Computed values

According to r²SCAN with HSE06 band edges, a PtSn contact on 6H-SiC(000-1) (remark: this method failed its lab check) has an n-type Schottky barrier of 0.91 eV and a p-type Schottky barrier of 2.00 eV.
At the DFT (r2SCAN) level, amorphous Lu0.7Si0.3O1.65 on InGaAs2 (remark: a learned potential made the glass; this method failed its lab check) shows an insulator mass density ρ of 7.201 g/cm³ and a gate dielectric optical permittivity ε_opt of 3.179.
According to r²SCAN+rVV10, Ni(111) on C(111) (diamond structure) (remark: this method failed its lab check) has a W_sep of 2.25 J/m^2, a work of adhesion (capped at twice the metal surface energy) of 2.25 J/m^2 and a Young–Dupré contact angle of 95 degrees. In the lab, Ni on C (graphite) shows a work of adhesion of 2.985 J/m² (1773 K, liquid metal, contact angle).
At the r²SCAN+rVV10 level, Pm-3m Pd3Sn(100) on I-4 Cu2ZnSnSe4(100) (remark: this method failed a lab check: work of separation) shows a W_sep of 2.20 J/m^2.
At the r²SCAN+rVV10 level, a bcc Mo(110)/chalcopyrite CuInTe2(110) stack shows a shortest interfacial contact distance of 2.62 Å and an interface dipole (ID) of 0.58 eV.
According to r²SCAN+rVV10 with HSE06 band edges, α-Al(100) deposited on orthorhombic Sr3P4(110) (remark: this method failed a lab check: a barrier's change between two metals on one substrate) has an n-type Schottky barrier of 0.63 eV and a p-type Schottky barrier of 0.87 eV.
At the r²SCAN+rVV10 level, P42/mnm MgF2(100) on Pnma CaTiO3(001) shows a W_sep of 1.75 J/m^2, a shortest interfacial contact distance of 2.01 Å and an interface dipole (ID) of 1.41 eV.
According to r²SCAN+rVV10, an α-Pt2Si(101)/monoclinic Al2O3(100) stack (remark: this method failed a lab check: work of separation) has a W_sep of 0.60 J/m^2.
At the r²SCAN with HSE06 band edges level, a VCo2Ga contact on c-BN(001) (remark: this method failed its lab check) shows an n-type Schottky barrier of 2.32 eV and a p-type Schottky barrier of 3.46 eV.
At the r²SCAN with HSE06 band edges level, a PdSn4 contact on β-Ga2O3(100) (remark: this method failed its lab check) shows an n-type Schottky barrier of 0.84 eV and a p-type Schottky barrier of 3.35 eV.
According to DFT (r2SCAN), Al3Cu on a-SiO2 (remark: a learned potential made the glass) has an effective metal work function of 3.757 eV, a work function of the separated electrode of 4.154 eV and an unrelaxed W_sep of 0.653 J/m^2.
At the DFT (r2SCAN) level, a MoB contact on SiGe(110) shows a γ_int of 1.49 J/m^2.
According to HSE06 with spin–orbit coupling, the Hg0.5625Mg0.4375Se0.125Te0.875/Hg0.3125Cd0.6875S0.0625Te0.9375 heterojunction, coherently strained to (001)-oriented CdTe has a conduction band offset (Hg0.3125Cd0.6875S0.0625Te0.9375 relative to Hg0.5625Mg0.4375Se0.125Te0.875) of -0.098 eV, a valence band offset (Hg0.5625Mg0.4375Se0.125Te0.875 relative to Hg0.3125Cd0.6875S0.0625Te0.9375) of -0.132 eV, a computed energy gap of Hg0.5625Mg0.4375Se0.125Te0.875 of 0.858 eV and a computed energy gap of Hg0.3125Cd0.6875S0.0625Te0.9375 of 0.629 eV.
According to r²SCAN+rVV10, a TiSi2(001) (Cmcm)/tetragonal PdSe(100) stack has a shortest interfacial contact distance of 2.30 Å and an interface dipole (ID) of -0.70 eV.
According to DFT (r2SCAN), the junction between (212)-oriented NiGe and (001)-oriented Ge (remark: an idealized interface; this method failed its lab check) has a ΦBn of 0.35 eV and a p-type Schottky barrier height of 0.01 eV.
According to r²SCAN+rVV10, a tetragonal NbPd3(001)/orthorhombic Sr2Nb2O7(010) stack (remark: this method failed a lab check: work of separation) has a W_sep of 1.89 J/m^2.